FeNiZn2 (P4mm) by PBEsol+DMFT => largest long-lived d-shell local moment in the paramagnetic state 1.886 Bohr magnetons, maximum instantaneous local moment of a d shell 2.349 Bohr magnetons
MgRhSb (F-43m), Sn substituting for Mg, 1 in 8 by HSE06 => density of states within about 0.4 eV of the Fermi energy 0.455 states/eV per atom
Cu2SiSeTe2 (Cmc21), (010) surface, 3.5 Å film by r²SCAN => calculated energy gap 1.23 eV
MgHf4In5 (P4/mmm), neutral O interstitial, 40-atom cell, from the pure elements by OFR2 (remark: doubtful: it includes the strain energy of another functional's geometry) => ΔEf -3.73 eV
Mg5CdY8Ag2 (I4/mmm) by SG4 => density of states within about 0.4 eV of the Fermi energy 0.991 states/eV per atom
Sr3Ni4Ge4 (I-43m), neutral Sr vacancy, calculated in a cell of 33 atoms by r2SCAN+rVV10 => density of states within about 0.4 eV of the Fermi energy 0.574 states/eV per atom
Na4In4As3P (P1) by PBEsol (remark: doubtful) => mean electronic dielectric constant ε∞ 12.43, zero-frequency electronic refractive index (directional average) 3.526
Ca3ScNSb2 (Immm) by PET-OMat-S (machine-learned potential) => average volume per atom 24.5 Å³ per atom
WIr2Ga(110) surface (P4/mmm), 6.0 Å thick film by HSE06 => vacuum work function 4.89 eV
ScTiNi2 (P4/mmm), Pt substituting for Ni, 25% Pt by r²SCAN => density of states within about 0.4 eV of the Fermi energy 0.821 states/eV per atom
MgZnO2(100) surface (Pmma), 14.8 Å thick film by r²SCAN => specific surface energy 0.96 J/m2
RbAgS3(001) surface (C2/c), 14.0 Å thick film by r²SCAN => valence band maximum below the vacuum level 4.75 eV
ReSeTe (P-1), sheet, 2 layers by rVV10 => calculated direct band gap 1.046 eV
Sr2LaAg6, (10-10) film, about 14 Å thick ({11-20} on the underlying hexagonal axes) by vdW-DF3-opt1 => vacuum work function 3.45 eV
Co2AlSi2 (P-3m1), Ga substituting for Si, 1 in 18 by r2SCAN+rVV10 => density of states within about 0.4 eV of the Fermi energy 0.359 states/eV per atom
Pd2Au2Al (I4/mmm), Zn substituting for Al, 1 in every 5 substituted by r2SCAN+D3(BJ) => density of states within about 0.4 eV of the Fermi energy 0.269 states/eV per atom
Sc4Os7Ge6 (Im-3m), Ta substituting for Sc, 1 in every 8 substituted by vdW-DF => density of states within about 0.4 eV of the Fermi energy 0.653 states/eV per atom
Ag8In2Ga (C2/m) by MACE-MPA-0 (machine-learned potential) => polycrystalline shear modulus in the Voigt-Reuss-Hill approximation 17.89 GPa, VRH-averaged elastic modulus E 49.59 GPa, max. Γ phonon freq. (computed cell) 134.2 cm^-1, enthalpy of mixing ΔH_mix from the C2/m end members Ag8In3 and Ag8Ga3 2.975 meV atom⁻¹, Poisson's ratio from the Hill-averaged bulk and shear moduli 0.386, isotropic aggregate VP 3.195 km/s
CsSnTe2S (P-1) by PBEsol => K0 13 GPa
PbSn2S2Se (Cmc21), (001) surface, 8.8 Å film by r²SCAN (remark: doubtful: it includes the strain energy of another functional's geometry) => specific surface energy 0.14 J/m2
Sr2Au2Al(100) surface (Fdd2), 5.4 Å thick film by r2SCAN+D4+SOC => vacuum work function 2.83 eV
GaAlN2 (P3m1), Si substituting for N (site 7 of 8), 12.5% Si doping by SCAN => calculated electronic gap between occupied and empty levels 0.000 eV
CsInVCl6(11-20) surface (P312), 13.0 Å thick film by HISS (remark: not the ground state) => valence band maximum below the vacuum level 6.67 eV
BaOsF6(11-20) surface (R-3m), 3.8 Å thick film by HSE06 => magnetic moment per atom 0.25 μB/atom